Simulation summary

Within r2SCAN+rVV10, tetrakis(tert-butoxo)hafnium adsorbed on a full inhibitor layer of (dimethylamino)trimethylsilane (bound by SiMe3(NMe2) + H* → SiC3H9* + C2H7N; 2.5 per nm²), less one molecule per cell, on amorphous HfO2 surface bearing 6.7 OH groups per nm² (1.19 nm² cell) (remark: crowded by its periodic images; one patch of a glass that a learned potential made) is found to have a shortest adsorbate–surface H–Hf distance (H of the adsorbate, Hf of the surface) of 3.20 angstrom, a precursor Hf height relative to the top of the undisturbed layer (highest heavy atom) of 0.6 angstrom and a Bader charge of the adsorbate of 0.00 e.